Simulation summary

compound, case, functional, remark, "common logarithm of the barrier-crossing frequency per free site, in s⁻¹, from the gas at 1 Torr and 100 °C", "common logarithm of the barrier-crossing frequency per free site, in s⁻¹, from the gas at 1 Torr and 200 °C", "common logarithm of the barrier-crossing frequency per free site, in s⁻¹, from the gas at 1 Torr and 300 °C", "common logarithm of the barrier-crossing frequency per free site, in s⁻¹, from the gas at 1 Torr and 400 °C", "log10[k(100 °C)/s⁻¹], starting from the adsorbed state", "log10[k(200 °C)/s⁻¹], starting from the adsorbed state"
"alpha-cristobalite SiO2 (101) surface, single silanol coverage 4.9 /nm²", "reaction O-GaMe2* + H2O → O-GaMe(OH)* + CH4 (co-reactant's ligand exchange; following O-H* + GaMe3 → O-GaMe2* + CH4; the grafted Ga is bonded to one O and one OH of the surface), 1.63 nm² supercell", transition-state theory on rev-vdW-DF2//r2SCAN+rVV10, r2SCAN+rVV10 missed its lab check on barriers, -2.2, -1.5, -1.0, -0.7, -1.9, 0.9